When splitting of surface-bound IrO(acac) into IrO* and acac* at Ir(100) (acac: acetylacetonate) is calculated with RPBE//rev-vdW-DF2 (remark: the barrier may be too low, as DFT didn't follow the whole path), the activation energy from the adsorbed reactant is 0.96 eV.

We ran rev-vdW-DF2 on the reaction Al(N(CH3)3)* → Al* + N(CH3)3* on Rh(111) precovered with 9.9 AlCl per nm² (surface cell area 1.01 nm²) (remark: this method missed its lab check on clean surfaces' barriers; the surface itself rearranges; the layer rearranges into a higher form than its reference, and a lower one may exist; an adsorbed state may be short-lived; the saddle has no imaginary mode on a rigid slab) and found that its activation energy from the adsorbed reactant is 0.56 eV.

We ran optB88-vdW//rev-vdW-DF2 on the reaction Ru(dmbd)(CO)3* → Ru(dmbd)(CO)2* + CO* on Ru(0001) precovered with 10.1 H per nm² (1.59 nm² cell, dmbd: 2,3-dimethylbutadiene) (remark: the same calculation in rev-vdW-DF2 missed its lab check on clean surfaces' barriers; a ligand is bound by another atom than usual; the search may have missed a lower arrangement of the layer) and found that its activation energy from the adsorbed reactant is 0.17 eV.

We ran rev-vdW-DF2 on the surface reaction H₂O_ads → OH_ads + H_ads on Mo(321) with 6.3 × 10¹⁴ cm⁻² of preadsorbed I (surface cell area 1.11 nm²) (remark: this method missed its lab check on clean surfaces' barriers) and found that its activation energy from the adsorbed reactant is 0.43 eV, its reverse activation barrier from the separately adsorbed products is 1.61 eV and its ΔE_a,app (covered − clean), with gas-phase reference states is 0.32 eV.

We ran rev-vdW-DF2 on SiICH₂CHCH₂* → CH₂CHCH₂* + SiI* on Co/Si-terminated CoSi₂(110) (remark: this method missed its lab check; the surface itself rearranges) and found that its activation energy from the adsorbed reactant is 0.95 eV.

We ran r2SCAN+rVV10//rev-vdW-DF2 on the reaction Ru(Me-amd)2(CO)* → Ru(Me-amd)(CO)* + Me-amd* on Al/Ru-terminated RuAl(110) (Me-amd: N,N'-dimethylacetamidinate) (remark: the same calculation in rev-vdW-DF2 missed its lab check; the slab's lower magnetic state isn't used) and found that its activation energy from the adsorbed reactant is 0.74 eV.

We ran rev-vdW-DF2 on H atom transfer from adsorbed CH₃NHCH₂CH₂N(CH₃)CH₃ to the Al-terminated NiAl(100) surface, leaving CH₃N(CH₃)CH₂CH₂NCH₃* (remark: this method missed its lab check) and found that its activation energy from the adsorbed reactant is 0.71 eV and its transition-state energy relative to the gas-phase reactant is -1.38 eV.

When the reaction SiH3CH3* → SiH2CH3* + H* on Si-terminated tetragonal MoSi2(112) precovered with 16.9 F per nm² (1.24 nm² cell) is calculated with optB88-vdW//rev-vdW-DF2 (remark: the same calculation in rev-vdW-DF2 missed its lab check on clean surfaces' barriers; the surface itself rearranges; the layer has a lower arrangement that the search missed; the layer rearranges into a higher form than its reference, and a lower one may exist; may include a further rebuilding of the surface; only an estimate, as no saddle converged), the activation energy from the adsorbed reactant is 1.41 eV.

When SiClI* dissociation to SiI* and Cl* on NiSi(010) with mixed Ni/Si termination (indexed with b < a < c) is calculated with RPBE//rev-vdW-DF2, the activation energy from the adsorbed reactant is 0.61 eV.

When the reaction Sc(Me-amd)3* → Sc(Me-amd)2* + Me-amd* on Al/Sc-terminated Al3Sc(111) precovered with 3.4 C2H5 per nm² (2.03 nm² cell, Me-amd: N,N'-dimethylacetamidinate) is calculated with optB88-vdW//rev-vdW-DF2 (remark: the same calculation in rev-vdW-DF2 missed its lab check on clean surfaces' barriers; the saddle has no imaginary mode on a rigid slab), the activation energy from the adsorbed reactant is 0.54 eV, the transition-state energy relative to the gas-phase reactant is -1.31 eV and the ΔE_a,app (covered − clean), with gas-phase reference states is 1.30 eV.